First-principles data

[r2SCAN+rVV10] Re single atom + V_Se(top) in free-standing 1T-PtSe2 monolayer, where it lands from above: Bader charge of Re = 0.71 e, Hirshfeld moment of Re = 2.91 μB, net spin moment = 3 μB, shortest Re-Pt distance = 2.50 Å
[DFT (r2SCAN)] copper (Fm-3m), Re_Cu at the (111) extrinsic stacking fault: Bader charge of Re (on the site nearest the fault plane) = 0.02 e, distance from Re to its nearest atom (on the site nearest the fault plane) = 2.553 Å, Bader charge of Re (far from the fault) = 0.01 e, distance from Re to its nearest atom (far from the fault) = 2.555 Å, relaxation volume (far from the fault) = 4.3 Å³